Computed values

compound & system & functional & remark & result \\
\hline
H-terminated Si(100)-(2×1), one H per dimer atom & etch step (*O)(*Si)(*SiH)SiH + H2O2(g) → (*O)(*SiH)SiH(OH) + *Si(OH) (H2O2 breaking the Si-Si back bond; O inserted in one of its back bonds), surface unit cell of 1.18 nm² & r2SCAN+rVV10 & - & length of the new Si-O bond in the product (shorter of two) 1.63 Å; length of the new Si-O bond in the product (longer of two) 1.66 Å \\
amorphous SiO2 with 4.1 OH per nm² & reaction O-SiCl3* + H2O → O-SiCl2(OH)* + HCl (co-reactant's ligand exchange; following O-H* + SiCl4 → O-SiCl3* + HCl; the grafted Si is bonded to one O of the surface), 1.45 nm² cell & r2SCAN+rVV10 & one patch of a glass that a learned potential made & length of the new Si-O bond in the product 1.62 Å; length of the new H-O bond in the product 0.97 Å \\
amorphous Al2O3 with 7.2 OH per nm² & reaction Si(nPr)Cl3 → Si(nPr)Cl2* + Cl* (Si(nPr)Cl3 = trichloro(propyl)silane), 1.11 nm² cell & r2SCAN+rVV10 & one patch of a glass that a learned potential made; the slab has a lower form & length of the new Si-O bond in the product 1.71 Å; length of the new Cl-Al bond in the product 2.36 Å \\
hydroxylated m-HfO2(001) (7.6 bridging OH nm⁻²) & reaction O-H* + SiMe3(NMe2) → O-SiMe3* + HNMe2 (first ligand exchange), surface cell area 1.06 nm² & r2SCAN+rVV10 & - & length of the new Si-O bond in the product 1.66 Å \\
amorphous Si3N4 slab bearing 4.3 NH2 and 4.3 NH per square nanometer of surface & etch step (*N)3SiF + H2O(g) → (*N)2SiF(OH) + *NH (H2O breaking the Si-N back bond), at the silicon atom that originally has one 1.61 Å Si-F bond and 1.74, 1.74 and 1.75 Å Si-N bonds, losing the 1.74 Å bond, 1.16 nm² per cell & r2SCAN+rVV10 & its edge-sharing tetrahedra may be unusually reactive; one patch of a glass that a learned potential made; one site of one small amorphous model; the surface is metastable, as it has a lower form & length of the new Si-O bond in the product 1.63 Å; length of the new N-H bond in the product 1.02 Å \\
amorphous TiO2 with 4.1 OH per nm² & reaction O-H* + Si(nPr)(OMe)3 → O-Si(nPr)(OMe)2* + MeOH (Si(nPr)(OMe)3 = trimethoxy(propyl)silane), 1.46 nm² cell & r2SCAN+rVV10 & one patch of a glass that a learned potential made & length of the new Si-O bond in the product 1.67 Å \\
amorphous Si2N2O surface with 1.7 NH2/nm², 3.4 OH/nm² and 3.4 NH/nm² & etch step (*NH)2(*O)SiF + H2O(g) → (*NH)(*O)SiF(OH) + *NH2 (H2O breaking the Si-N back bond), initial-state bond distances at the Si site: 1.59 Å to F, 1.64 Å to O, 1.69 and 1.71 Å to N, with the 1.71 Å bond breaking, surface cell of 1.18 nm² & r2SCAN+rVV10 & its edge-sharing tetrahedra may be unusually reactive; one patch of a glass that a learned potential made; one site of one small amorphous model; the surface is metastable, as it has a lower form & length of the new Si-O bond in the product 1.62 Å; length of the new N-H bond in the product 1.01 Å \\
4H-SiC(0001), with one OH on each top Si atom & reaction O-H* + SiMe3(NMe2) → O-SiMe3* + HNMe2 (first ligand exchange), 0.98 nm² cell & r2SCAN+rVV10 & on the hexagonally stacked one of this polytype's two terraces & length of the new Si-O bond in the product 1.66 Å \\